Simulation summary

Crystal, Symmetry, Case, Theory, Remark, Result
InAlNSb, "R3m, No. 160", -, PBE, doubtful, density of states within about 0.4 eV of the Fermi level 0.246 states/eV per atom
TaWS4, "P-6m2, No. 187", "I_S (next to 3 Ta), site fraction 1/16", vdW-DF, -, density of states within about 0.4 eV of the Fermi level 0.253 states/eV per atom
Ti2SiGe, C2/m, "neutral Ti-on-Ge antisite, 32-atom cell", PBE, -, density of states within about 0.4 eV of the Fermi level 0.705 states/eV per atom
GeSi2C2Sn, "P3m1, No. 156", "Sn_C⁰ (next to 3 Si and 1 Sn), 24-atom supercell", PBEsol, -, density of states within about 0.4 eV of the Fermi level 0.127 states/eV per atom
Nb4P4Se3S, "C2, No. 5", -, PBEsol, "doubtful: the average over energy may be far from the value at the Fermi level itself, and can even change the other way", density of states within about 0.4 eV of the Fermi level 0.499 states/eV per atom
CoNiGe2, "Pmn2_1, No. 31", "V_Co⁰, 32-atom supercell", PBE, -, density of states within about 0.4 eV of the Fermi level 0.428 states/eV per atom
HfTi, "Cm, No. 8", "V_Hf⁰ (site 3 of 3), 36-atom supercell", PBEsol, "doubtful: the average over energy may be far from the value at the Fermi level itself, and can even change the other way", density of states within about 0.4 eV of the Fermi level 1.194 states/eV per atom
Ti2Nb2C3N, "I4/mmm, No. 139", -, LDA, -, density of states within about 0.4 eV of the Fermi level 0.326 states/eV per atom; energy of mixing from TiNbN2 and TiNbC2 in the P4/mmm structure -34.16 meV/atom
WNbS2Se2, "P3m1, No. 156", "Bi_Nb, site fraction 1/4", GFN1-xTB (tight binding), -, density of states within about 0.4 eV of the Fermi level 0.395 states/eV per atom
AgPb3, "Fm-3m, No. 225", -, PBE, -, density of states within about 0.4 eV of the Fermi level 0.602 states/eV per atom; highest zone-centre vibration of the computed cell 65.74 cm⁻¹
ZrNb3C4, "R-3m, No. 166", -, r2SCAN, -, density of states within about 0.4 eV of the Fermi level 0.321 states/eV per atom
WMoSi4, "P-1, No. 2", -, r2SCAN, -, density of states within about 0.4 eV of the Fermi level 0.096 states/eV per atom
Ru6Ga5Al, "Pmmm, No. 47", "Cu_Ru (next to 8 Ga), with 16.7% copper", r2SCAN, doubtful, density of states within about 0.4 eV of the Fermi level 0.453 states/eV per atom
Li3Cd3Ag6Sn4, "Cm, No. 8", -, PBE, -, density of states within about 0.4 eV of the Fermi level 0.259 states/eV per atom; energy of mixing from Li3Ag3Sn2 and Cd3Ag3Sn2 in the Pmm2 structure -25.80 meV/atom
MoVS2Se2, P3m1, -, optB86b-vdW, -, density of states within about 0.4 eV of the Fermi level 0.296 states/eV per atom; spin polarisation near the Fermi level -19.87 %; largest spin moment on one atom 0.774 μB
SrHfP2, "R-3m, No. 166", -, PBE, -, density of states within about 0.4 eV of the Fermi level 0.164 states/eV per atom
TaIrO4, "Pmn2_1, No. 31", "La_Ta, site fraction 1/4", r2SCAN, -, density of states within about 0.4 eV of the Fermi level 0.255 states/eV per atom
Ca2CuAl7, "P4mm, No. 99", "V_Ca⁰ (next to 16 Al), 40-atom supercell", PBEsol, -, density of states within about 0.4 eV of the Fermi level 0.311 states/eV per atom
VSe2, "P-3m1, No. 164", "Sb_Se, 1-in-16 doping, with +1.5% equibiaxial strain parallel to (0001)", LDA, -, density of states within about 0.4 eV of the Fermi level 0.723 states/eV per atom; spin polarisation near the Fermi level 2.98 %; largest spin moment on one atom 0.675 μB
L12 MnPt3, -, "Au_Mn, site fraction 1/8", vdW-DF-cx, -, density of states within about 0.4 eV of the Fermi level 0.884 states/eV per atom; spin polarisation near the Fermi level 23.90 %; net spin moment of the cell 29.1 μB; largest spin moment on one atom 3.893 μB
Ca3TiCBi2, P-6m2, "S substituting for Bi, 1 in 8", PBE, -, density of states within about 0.4 eV of the Fermi level 0.667 states/eV per atom
WMo2VS8, "Cm, No. 8", "W_Mo⁰ (site 1 of 2), 24-atom supercell", optB88-vdW, -, density of states within about 0.4 eV of the Fermi level 0.240 states/eV per atom
GaAlCO, P3m1, "Zn substituting for Al, 1 in 9", PBEsol, -, density of states within about 0.4 eV of the Fermi level 0.095 states/eV per atom
In3AsSb2, P3m1, "neutral Sb-on-In antisite (next to 4 Sb), 24-atom cell", PBE, -, density of states within about 0.4 eV of the Fermi level 0.153 states/eV per atom